Calculated properties

* 2D GeSe (monolayer, SnS prototype), at -2% strain along the zigzag axis with the other axis held, in a form with the polar displacement turned along the zigzag axis, on the polar form's lattice: GGA-PBEsol (remark: not checked against measurements) total energy with respect to the polar structure 28.06 meV per 4-atom cell
* 2D GeS (monolayer, SnS prototype), at -4% biaxial strain, in a form with the polar displacement turned along the zigzag axis, on the polar form's lattice: r²SCAN (remark: not checked against measurements; the gap closes away from the polar form, so it's sensitive to the k-mesh) total energy with respect to the polar structure 804.48 meV per 4-atom cell
* 2D SnSe (monolayer, SnS prototype), non-polar counterpart constrained to the polar unit cell, with -4% strain applied biaxially: GGA-PBEsol (remark: not checked against measurements; it has no polar well) total energy with respect to the polar structure 0.00 meV per 4-atom cell
* 2D SnTe (monolayer, SnS prototype), non-polar counterpart constrained to the polar unit cell, with +1% strain applied biaxially: GGA-PBEsol (remark: not checked against measurements; it has no polar well) total energy with respect to the polar structure 0.04 meV per 4-atom cell
* single-layer SnS sheet with the SnS-type lattice, at +4% strain along the armchair axis with the other axis held, in a form with the polar displacement turned along the zigzag axis, on the polar form's lattice: GGA-PBEsol (remark: not checked against measurements) total energy with respect to the polar structure 29.89 meV per 4-atom cell